Simulation summary

Task: estimate the DFT-r2SCAN result for VFe2Al in Fm-3m (-1.5% uniaxial strain along [001]).
Answer: ΔE vs. the undeformed cell 3.318 meV atom⁻¹ and stress along the uniaxial loading direction (positive for tension) -6.334 GPa

Task: estimate the MACE-MPA-0 (machine-learned potential) result for Ru3IrO8 in C2/m (+1.5% biaxial strain in the (001) plane, other dimensions held).
Answer: ΔE vs. the undeformed cell 8.450 meV atom⁻¹ and average in-plane stress (tensile positive) 8.024 GPa